crystal & symmetry & system & method & remark & ¹⁷⁷Hf Fermi contact hyperfine interaction [MHz] & axial part (A∥ − A_iso)/2 of the ¹⁷⁷Hf hyperfine tensor [MHz] \\
\hline
monoclinic HfO2 & P21/c & complex of a substitutional lanthanum impurity at the hafnium site and interstitial hydrogen, charge +1, spin 1/2, about C1 symmetry, nucleus: Hf with 7 O at 2.03 to 2.23 Å, 3.1 Å from the atom with the most spin & DD-PBE0 on HSE06 geometries & the isotropic part lacks core polarization & -7.41 & -0.33 \\